DFT results

According to r2SCAN + SOC, orthorhombic CoMn₃Ta₄ (space group Pmmm, orthorhombic) has a local orbital moment on Co for spin quantisation along the c axis of 0.090 μ_B.
At the r2SCAN + SOC level, Pt2NiAl (space group P4/mmm) shows a local orbital moment on Pt for spin quantisation along the c axis of 0.030 μ_B and a m_L(Ni) with spins along the a direction of -0.010 μ_B.
At the r2SCAN + SOC level, tetragonal IrNi₂Fe (space group I-4m2, tetragonal) shows a local orbital moment on Ir for spin quantisation along the c axis of 0.085 μ_B and a m_L(Ir) with spins along the a direction of 0.080 μ_B.
At the r2SCAN + SOC level, rhombohedral CuPt₂Rh (space group R-3m, rhombohedral) shows a local orbital moment on Rh for spin quantisation along the c axis of 0.029 μ_B, a local orbital moment on Pt for spin quantisation along the c axis of 0.023 μ_B, a m_L(Rh) with spins along the a direction of 0.025 μ_B and a m_L(Pt) with spins along the a direction of 0.039 μ_B.
At the r2SCAN + SOC level, tetragonal MnW₄ (space group I4/m, tetragonal) shows a local orbital moment on W for spin quantisation along the c axis of -0.004 μ_B and a m_L(W) with spins along the a direction of 0.001 μ_B.
According to r2SCAN + SOC, monoclinic Co₂Fe₅ (space group C2/m, monoclinic) has a Co orbital magnetic moment (spin quantization axis along [0.80 0 1]) of 0.072 μ_B.
According to r2SCAN + SOC, CrLiSi₂O₆ pyroxene (space group C2/c, monoclinic) has a Cr orbital magnetic moment (spin quantization axis along [1 0 0.93]) of -0.025 μ_B.
According to r2SCAN + SOC, tetragonal PtFeSc₂C (space group P4/mmm, tetragonal) has a local orbital moment on Fe for spin quantisation along the c axis of 0.018 μ_B, a m_L(Fe) with spins along the a direction of 0.011 μ_B and a m_L(Pt) with spins along the a direction of 0.022 μ_B.
At the r2SCAN + SOC level, cubic AlCrRh₂ (space group Fm-3m, cubic) shows a Cr orbital magnetic moment (spin quantization axis along [0.49 0.49 1]) of 0.024 μ_B and an orbital magnetic moment of chromium with spins along [1 −1 0] of 0.024 μ_B.
At the r2SCAN + SOC level, orthorhombic Pt₄PdCo₃ (space group Cmmm, orthorhombic) shows a m_L(Pd) with spins along the a direction of -0.002 μ_B and a local orbital moment on Pd for spin quantisation along the c axis of 0.003 μ_B.
At the r2SCAN + SOC level, orthorhombic FePt₂Ge (space group Fmmm, orthorhombic) shows a m_L(Fe) with spins along the a direction of 0.018 μ_B, a m_L(Ge) with spins along the a direction of 0.005 μ_B, an orbital moment μ_L of Fe for b-axis magnetisation of 0.060 μ_B and an orbital moment μ_L of Ge for b-axis magnetisation of 0.004 μ_B.
According to r2SCAN + SOC, tetragonal CrTi₂Si₂ (space group P4/mbm, tetragonal) has a local orbital moment on Ti for spin quantisation along the c axis of -0.009 μ_B, a local orbital moment on Cr for spin quantisation along the c axis of -0.003 μ_B and a m_L(Cr) with spins along the a direction of -0.008 μ_B.